DFT results

| crystal | symmetry | system | theory | result |
|---|---|---|---|---|
| Pd₄Sr₂P₃ (100) | #119 | 6.3-Å-thick slab | DFT (r2SCAN) | density of states within about 0.2 eV of the Fermi level 0.441 states/eV per atom |
| VZr₂N₂ (110) | #12 | 12.3-Å-thick slab | DFT (LDA) | density of states within about 0.2 eV of the Fermi level 0.575 states/eV per atom |
| SrRhBi | P21/m | - | optB86b-vdW | density of states within about 0.2 eV of the Fermi level 0.526 states/eV per atom |
| CuAu₅ | - | (010) surface slab, approximately 8 Å in thickness, {11-20}-oriented with respect to the parent hexagonal axes | optPBE-vdW | density of states within about 0.2 eV of the Fermi level 0.326 states/eV per atom |
| Fe₅O₈ (100) | #12 | 9.5-Å-thick slab | LDA+U | density of states within about 0.2 eV of the Fermi level 0.271 states/eV per atom; spin polarisation near the Fermi level 82.67 %; largest spin moment on one atom 4.138 μB |
| Co₂IrW | - | (010) surface slab, approximately 9 Å in thickness, {10-10}-oriented in the parent hexagonal frame, ruthenium in place of the outermost iridium | hybrid DFT (HSE06) | density of states within about 0.2 eV of the Fermi level 0.382 states/eV per atom; spin polarisation near the Fermi level -11.17 %; largest spin moment on one atom 1.829 μB |
| IrTe5 | C2/m | - | DFT (LDA) | density of states within about 0.2 eV of the Fermi level 0.497 states/eV per atom |
| SbP | #2 | - | HISS+SOC | density of states within about 0.2 eV of the Fermi level 0.132 states/eV per atom |